DFT results

formula	symmetry	theory	volume [Å3/atom]
ScMgTl	P63/mmc	r2SCAN	22